Formula, Symmetry, Case, Theory, Remark, Substitution energy E_sub [eV]
La3Ru, Pnma, "Cu dopant on a Ru site, 1 in every 8 substituted", r2SCAN, -, 0.7
AgTaF6, P42/mcm, "Cl substituting for F (site 1 of 2), 1 in 24", HSE06, doubtful: it includes the strain energy of another functional's geometry, 2.4
Ca4MgAg3, P4/mmm, "Au dopant on an Ag site (site 2 of 3), 1 in every 12 substituted", AM05, doubtful: it includes the strain energy of another functional's geometry, -0.9
Co2AlSi2, P-3m1, "Fe dopant on a Co site, 1 in every 18 substituted", r²SCAN+rVV10, doubtful: it includes the strain energy of another functional's geometry, 0.8
Pb4SnS3Se2, Cm, "P dopant on a Se site (next to 6 Pb), 1 in every 6 substituted", HSE06, -, 2.0
CuAl2-type AgIn2, -, "As dopant on an In site, 1 in every 16 substituted", r²SCAN+rVV10, -, 0.3
In4NAs3, Amm2, "S dopant on an As site (site 1 of 2), 1 in every 12 substituted", PET-OMat-S (machine-learned potential), -, -0.9
SrHfO3, Cmcm, "Ce dopant on a Sr site (4-fold site), 1 in every 8 substituted", r2SCAN, -, 1.1